Calculations on LiMn2S4 [P2/m] with r²SCAN yield a cell volume per atom of 18.0 Å³/atom.